Calculated properties

[DFT (r2SCAN)] (201) ordered W0.5Mo0.5 surface (space group Cmmm, No. 65): surface energy per unit area = 3.7 J/m2
[DFT (r2SCAN)] TiIr4Ga3 intermetallic (space group Im-3m, No. 229), (211) surface plane: surface energy per unit area = 1.6 J/m2
[DFT (r2SCAN)] Zr3O3N2 (space group Cmcm), (010) surface: surface energy per unit area = 1.2 J/m2
[DFT (r2SCAN)] W3BC (space group Cmcm), (130) surface: surface energy per unit area = 2.3 J/m2
[DFT (r2SCAN)] Ta4MnSi3 (tantalum manganese silicide) (space group I4/mcm, No. 140), (213) surface plane: surface energy per unit area = 2.4 J/m2
[DFT (r2SCAN)] Rh5Cu intermetallic (space group P4/mmm, No. 123), (103) surface plane: surface energy per unit area = 2.1 J/m2
[DFT (r2SCAN)] NiZn3 (space group P63/mmc), (11-20) surface, no spin: surface energy per unit area = 1.2 J/m2
[r2SCAN+rVV10] CdBe3S4 (cadmium beryllium sulfide) (space group P2_1, No. 4), (001) surface plane: surface energy per unit area = 0.7 J/m2
[DFT (r2SCAN)] Rh3BO6 (space group Pnma), (121) surface: surface energy per unit area = 1.6 J/m2
[DFT (r2SCAN)] (110) Ag16Mg7SnGe8Se32 surface (space group P-4, No. 81) (remark: may be polar): surface energy per unit area = 0.4 J/m2
[DFT (PBEsol)] (001) BaLaPd4GeSi3 surface (space group P2_1/m, No. 11), a different cut: surface energy per unit area = 0.9 J/m2
[r2SCAN+rVV10] (171) K2Ag(HF2)I2 surface (space group C222_1, No. 20): surface energy per unit area = 0.3 J/m2
[DFT (r2SCAN)] Ca2AuSb (space group Fm-3m), (110) surface: surface energy per unit area = 0.6 J/m2
[r2SCAN+rVV10] KSrRh3PtBi4 (space group P4/nmm), (001) surface: surface energy per unit area = 0.4 J/m2
[DFT (r2SCAN)] (111) L12 Hf3Al surface: surface energy per unit area = 1.9 J/m2
[DFT (r2SCAN)] CsTaN2 (cesium tantalum nitride) (space group I-42d, No. 122), (100) surface plane: surface energy per unit area = 1.6 J/m2
[DFT (r2SCAN)] Y2Mg7 intermetallic (space group R3m, No. 160), (10-10) surface plane: surface energy per unit area = 0.8 J/m2
[DFT (r2SCAN)] Fe2As (iron arsenide) (space group P-62m, No. 189), (11-20) surface plane: surface energy per unit area = 0.7 J/m2
[DFT (r2SCAN)] La2Ni2Ga intermetallic (space group Immm, No. 71), (010) surface plane, spin polarisation off: surface energy per unit area = 1.0 J/m2
[r2SCAN+rVV10] (0001) CsC7Te surface (space group R-3, No. 148): surface energy per unit area = 0.1 J/m2
[DFT (r2SCAN)] RhIrP (space group P42/mmc), (101) surface: surface energy per unit area = 1.9 J/m2
[r2SCAN+rVV10] CuCdAlTe3 (copper cadmium aluminum telluride) (space group Cm, No. 8), (010) surface plane: surface energy per unit area = 0.5 J/m2
[DFT (r2SCAN)] Be2GaPN4 (space group Pmn21), (120) surface: surface energy per unit area = 1.6 J/m2
[DFT (r2SCAN)] (100) ZrTaRu2SbTe surface (space group P-4m2, No. 115) (remark: may be polar): surface energy per unit area = 1.8 J/m2